| Crystal | Symmetry | System | Functional | Remark | Result |
|---|---|---|---|---|---|
| monoclinic ZrO₂ | P2₁/c, #14 | Bi at the Zr position (Bi_{Zr}), charge 0, spin 1/2, about C1 symmetry, nucleus: O with 2 Zr at 2.03 to 2.14 Å and 1 Bi at 2.13 Å, 2.13 Å from the atom with the most spin | r2SCAN on HSE06 geometries | this charge is never the stable one; in a test radical the isotropic part was over 25% off the all-electron value | ¹⁷O hyperfine coupling (Axx + Ayy + Azz)/3 -43.6 MHz; electron–nuclear dipolar coupling constant T for ¹⁷O (A∥ = A_iso + 2T) -18.9 MHz |
| monoclinic HfO2 | P21/c | F on O's site next to Mg on Hf's site, charge 0, spin 1/2, on the O site with 3 Hf at a mean 2.08 Å, about C1 symmetry, nucleus: O with 3 Hf at 2.03 to 2.16 Å, 2.88 Å from the atom with the most spin | PBEsol on HSE06 geometries | this charge is never the stable one | ¹⁷O hyperfine coupling (Axx + Ayy + Azz)/3 -2.97 MHz; electron–nuclear dipolar coupling constant T for ¹⁷O (A∥ = A_iso + 2T) -8.22 MHz; oxygen-17 quadrupole coupling constant (QCC) -1.00 MHz; local spin population from Voronoi analysis 0.051 electrons |
| alpha-Al₂O₃ | R3̄c, #167 | defect pair of N at the O position and Cu in an interstitial position (N_{O}–Cuᵢ), charge +2, spin 1, about C1 symmetry, nucleus: O with 1 Cu at 1.93 Å and 4 Al at 1.93 to 2.09 Å, 1.93 Å from the atom with the most spin, mean of 2 alike | DD-PBE0 on HSE06 geometries | - | ¹⁷O hyperfine coupling (Axx + Ayy + Azz)/3 -24.2 MHz; electron–nuclear dipolar coupling constant T for ¹⁷O (A∥ = A_iso + 2T) -11.8 MHz; local spin population from Voronoi analysis 0.127 electrons |
| ordered Hf₀.₅Zr₀.₅O₂ | Pc, #7 | Y at the Hf position (Y_{Hf}), polar orthorhombic phase, Hf and Zr in alternate (001) planes, charge +1, spin 1, about C1 symmetry, nucleus: O with 1 Hf at 2.01 Å, 1 Zr at 2.13 Å and 1 Y at 2.40 Å, 2.36 Å from the atom with the most spin | HSE | a lower, rearranged state exists; the defect's images may have set the spin's place | ¹⁷O hyperfine coupling (Axx + Ayy + Azz)/3 -18.5 MHz; electron–nuclear dipolar coupling constant T for ¹⁷O (A∥ = A_iso + 2T) -24.9 MHz; oxygen-17 quadrupole coupling constant (QCC) -4.97 MHz; electric field gradient asymmetry parameter 0.51; local spin population from Voronoi analysis 0.308 electrons; atomic s spin population ρs (PAW sphere) 0.007 electrons |
| rock-salt MgO | - | defect pair of Li at the Mg position and Ti at the Mg position (Li_{Mg}–Ti_{Mg}), charge 0, spin 1/2, about Cs symmetry, nucleus: O with 1 Ti at 2.07 Å and 5 Mg at 2.12 to 2.20 Å, 2.07 Å from the atom with the most spin | r2SCAN on HSE06 geometries | in a test radical the isotropic part was over 25% off the all-electron value | ¹⁷O hyperfine coupling (Axx + Ayy + Azz)/3 2.03 MHz; electron–nuclear dipolar coupling constant T for ¹⁷O (A∥ = A_iso + 2T) -0.09 MHz |
| quartz (SiO₂) | P3₂21, #154 | defect pair of Al at the Si position and Hf at the Si position (Al_{Si}–Hf_{Si}), charge 0, spin 1/2, about C1 symmetry, nucleus: O with 1 Al at 1.79 Å and 1 Hf at 2.01 Å, with the most spin | HSE | HSE06, which gave the structure, may spread the hole too far | ¹⁷O hyperfine coupling (Axx + Ayy + Azz)/3 -45.3 MHz; electron–nuclear dipolar coupling constant T for ¹⁷O (A∥ = A_iso + 2T) -101 MHz; oxygen-17 quadrupole coupling constant (QCC) -11.9 MHz; electric field gradient asymmetry parameter 0.15; local spin population from Voronoi analysis 0.674 electrons; atomic s spin population ρs (PAW sphere) 0.010 electrons |